Crystal & Space group & Theory & Reflectivity for light of wavelength 450 nm [%] & Reflectivity for light of wavelength 550 nm [%] & Reflectivity for light of wavelength 633 nm [%] & Reflectivity for light of wavelength 650 nm [%] \\
\hline
ThMgSi$_2$ & I4$_1$/amd & DFT-r2SCAN & 52 & 54 & 57 & 57 \\
LaPt$_4$Sn$_{12}$ & Im$\bar{3}$ & DFT-r2SCAN & 61 & 59 & 54 & 54 \\
Y$_3$Au$_5$ & P$\bar{6}$2m & DFT-r2SCAN & 51 & 44 & 50 & 54 \\
ZrTaRh$_2$ & Amm2 & DFT-r2SCAN & 49 & 53 & 53 & 52 \\
MgRh$_2$PdB & P4/mmm & DFT-r2SCAN & 61 & 59 & 59 & 59 \\
Co$_4$PdSe$_8$ & F$\bar{4}$3m & DFT-r2SCAN & 44 & 46 & 43 & 43 \\
Ca$_2$Zn$_2$In & C2/m & DFT-r2SCAN & 54 & 61 & 63 & 63 \\
ScZr$_3$C$_2$Te$_2$ & P3m1 & DFT-r2SCAN & 36 & 37 & 42 & 43 \\